Simulation summary

## gas-phase formation of Si(CH3)3(SCH3) and HCl from SiCl(CH3)3 and CH3SH by protonolysis
r2SCAN-D4//ωB97X-D3(BJ) results
ΔrH(298 K): 49.7 kJ/mol

## the gas-phase ligand exchange NbI5 + SiH2Cl2 → NbHI4 + SiHCl2I
PBE0-D3(BJ)//ωB97X-D3(BJ) results
remark: not checked against measurements
ΔrH(298 K): 6.1 kJ/mol